Computed values

crystal & symmetry & system & theory & remark & result \\
\hline
GaSe & P63/mmc & - & PET-OMat-S (machine-learned potential) & doubtful: it includes the strain energy of another functional's geometry & ΔE relative to R-3m 268.7 meV atom⁻¹ \\
Rb4HCl3 & Cmmm & at 2 GPa & hybrid DFT (HSE06) & - & calculated smallest direct gap 5.266 eV \\
SnGe$_{2}$Pb$_{2}$ & Cm, #8 & - & DFT-LDA & - & atomic volume 29.7 Å³ per atom \\
ZrPt$_{2}$S$_{2}$Te$_{4}$ & P3m1, #156 & P = 1 GPa & DFT (r2SCAN) & - & N(E) within ~0.2 eV of E$_{F}$ 0.387 states/eV per atom \\
NbIrCu$_{4}$ & F-43m, #216 & - & DFT (PBEsol) & doubtful & total EPC strength λ 0.107; electron mean free path at 300 K 15.71 nm \\
KCaCoH6 & F-43m & - & DFT-LDA & - & wavenumber of the lowest-lying optical phonon at the Brillouin zone centre (negative if imaginary) 158.4 cm⁻¹; orientationally averaged electronic relative permittivity ε$_{r}$,∞ 4.053; long-wavelength index of refraction (isotropic average) 2.013; birefringence (n$_{e}$ − n$_{o}$) 0.000 \\
LiTiIrSi & F-43m & - & DFT (PBEsol) & doubtful & ε(0) 29.8 \\
PbGe$_{4}$O$_{9}$ & C2, #5 & - & DD-PBE0 & - & calculated bandgap 6.23 eV \\